First-principles data

alpha-quartz silicon dioxide in P3_221, boron in an interstitial position (B_i), charge +1, atom: B with 3 O at 1.31 to 1.52 Å, part of the defect; r2SCAN ΔSCF (remark: such values missed their lab check, which had only other elements); B 1s XPS chemical shift vs. B on the Si site (q = -1) 3.07 eV; initial-state contribution to the B 1s core-level shift relative to substitutional B on the Si site in charge state -1 3.23 eV; final-state relaxation contribution to the B 1s BE shift (reference: B on the Si sublattice at charge -1) -0.16 eV
h-boron nitride in P6_3/mmc, magnesium substitutional on boron (Mg_B), at the measured lattice, charge -1, atom: B with 3 N at 1.38 to 1.48 Å, 2.5 Å from the defect; HSE06 ΔSCF on r2SCAN geometries (remark: such values missed their lab check, which had only other elements); ΔE_B(B 1s) relative to the perfect crystal -1.72 eV
GaN (gallium(III) nitride), arsenic substitutional on nitrogen neighboring a boron substitutional on gallium (As_N–B_Ga), charge 0, atom: B with 3 N at 1.63 to 1.65 Å and 1 As at 2.02 Å, part of the defect; r2SCAN ΔSCF (remark: such values missed their lab check, which had only other elements); B 1s XPS chemical shift vs. B on the Ga site (q = 0) -0.79 eV; initial-state contribution to the B 1s core-level shift relative to substitutional B on the Ga site in charge state 0 -0.49 eV; final-state relaxation contribution to the B 1s BE shift (reference: B on the Ga sublattice at charge 0) -0.30 eV
bare TiSi2 (001) substrate (C54 phase), B atom (in B2H6; bonded to 4 H, and to Ti of the surface) of reacted B2H6 (rearranged), adsorbate coverage of 0.64 per nm²; r2SCAN ΔSCF on r2SCAN+rVV10 geometries (remark: not checked against measurements; the thin slab distorts; the surface is metastable, as it has a lower form; other products may be lower); B 1s binding energy shift with respect to B bound to 4 H and another B in gaseous B2H6 (adsorbate-free surface's work function added) -3.99 eV; B 1s core-level shift in the initial-state approximation (referenced to B bonded to 4 H and B in gas-phase B2H6, with the pre-adsorption work function added) -0.83 eV; final-state contribution to the B 1s core-level shift relative to B bonded to 4 H and B in gas-phase B2H6 after adding the work function of the adsorbate-free surface -3.16 eV
beta-Si3N4 in P63/m, B on Si's site next to a vacancy of N, charge 0, on the N site with 3 Si at 1.73 Å, atom: B with 3 N at 1.47 to 1.50 Å, part of the defect; r2SCAN ΔSCF (remark: such values missed their lab check, which had only other elements); B 1s XPS chemical shift vs. B on the Si site (q = -1) 0.53 eV; initial-state contribution to the B 1s core-level shift relative to substitutional B on the Si site in charge state -1 0.51 eV; final-state relaxation contribution to the B 1s BE shift (reference: B on the Si sublattice at charge -1) 0.02 eV
clean W(110), B atom (in BH2; bonded to 2 H, and to 4 W of the surface) of reacted B2H6 (split into BH3 (on W), BH2 (on W) and H (on W)), adsorbate coverage of 0.88 per nm²; RPBE ΔSCF on r2SCAN+rVV10 geometries (remark: not checked against measurements; other products may be lower); B 1s binding energy shift with respect to B bound to 4 H and another B in gaseous B2H6 (adsorbate-free surface's work function added) -3.80 eV
clean Mo(110), B atom (in B2H5; bonded to 3 H and B, and to 3 Mo of the surface) of reacted B2H6 (split into B2H5 (on Mo) and H (on Mo)), adsorbate coverage of 0.89 per nm²; RPBE ΔSCF on r2SCAN+rVV10 geometries (remark: not checked against measurements; other products may be lower); B 1s binding energy shift with respect to B bound to 4 H and another B in gaseous B2H6 (adsorbate-free surface's work function added) -3.19 eV
F-terminated amorphous Al2O3 (7.2 F nm⁻²), B atom (in BCl2; bonded to 2 Cl, and to O of the surface) of reacted BCl3 (split into BCl2 (on O) and Cl (on Al)), adsorbate coverage of 0.90 per nm²; r2SCAN ΔSCF on r2SCAN+rVV10 geometries (remark: not checked against measurements; one small patch, and a learned potential made the glass; the surface is metastable, as it has a lower form; other products may be lower); ΔE_B(B 1s) relative to B bound to 3 Cl in BCl3(g) -0.72 eV; initial-state contribution to the boron 1s chemical shift from boron with 3 bonded chlorine neighbours in BCl3 vapour -0.21 eV; final-state relaxation contribution to the B 1s chemical shift from boron bonded to 3 chlorine atoms in the free BCl3 molecule -0.51 eV